Computed values

rev-vdW-DF2 gives SiHCl2 adsorbed on Co/Si-terminated CoSi(100) precovered with 1.9 (EtCp) per nm² (1.56 nm² surface supercell) (remark: this method missed its lab check on clean surfaces) a reaction energy to form it from the gases HCl, SiH4 and H2 of -2.94 eV.